compound, space group, theory, remark, lowest plasmon resonance energy (max-conductivity or avg. polarization) [eV]
Sm2RhCu intermetallic, P2_1/m, "r²SCAN, for the best-conducting or the mean polarisation", above a zero of ε1 at 1.63 eV that is too damped to count, 12.30
CaLa2Sb2 (calcium lanthanum antimonide), I4/mmm, "r²SCAN+rVV10, for the best-conducting or the mean polarisation", above a zero of ε1 at 0.92 eV that is too damped to count, 13.09
BaGaBi2 intermetallic, Cmcm, "r²SCAN, for the best-conducting or the mean polarisation", above a zero of ε1 at 1.62 eV that is too damped to count, 11.00
Pt4B3 (platinum boride), C2/c, "r²SCAN, for the best-conducting or the mean polarisation", above a zero of ε1 at 3.10 eV that is too damped to count, 20.48
LaSnBi intermetallic, Cmcm, "r²SCAN+rVV10, for the best-conducting or the mean polarisation", above a zero of ε1 at 2.38 eV that is too damped to count, 13.19
TmLu2Fe9 intermetallic, R-3m, "r²SCAN, for the best-conducting or the mean polarisation", above a zero of ε1 at 1.25 eV that is too damped to count, 8.82
tantalum(IV) sulfide, P-6m2, "r²SCAN+rVV10, for the best-conducting or the mean polarisation", -, 0.85
Hf2Te, C2/m, "r²SCAN, for the best-conducting or the mean polarisation", above a zero of ε1 at 1.43 eV that is too damped to count, 18.55